{"compound": "(100)-oriented orthorhombic Mn2CoAl2B2 surface", "space_group": "Cmmm", "system": "5.7-Å-thick slab", "method": "r²SCAN+rVV10", "density of states within about 0.2 eV of the Fermi level [states/eV per atom]": 0.389, "spin polarisation near the Fermi level [%]": 6.74, "largest spin moment on one atom [μB]": 3.009}
{"compound": "tetragonal YbNi2B2C", "space_group": "I4/mmm", "method": "DFT (PBEsol)", "density of states within about 0.2 eV of the Fermi level [states/eV per atom]": 0.764}
{"compound": "(010)-oriented monoclinic TiMo2NbC4 surface", "space_group": "C2/m", "system": "6.1-Å-thick slab", "method": "r2SCAN meta-GGA", "density of states within about 0.2 eV of the Fermi level [states/eV per atom]": 0.555}
{"compound": "(11-20)-oriented rhombohedral TiCrC surface", "space_group": "R3m", "system": "7.4-Å-thick slab", "method": "HSE06 hybrid DFT", "density of states within about 0.2 eV of the Fermi level [states/eV per atom]": 0.399}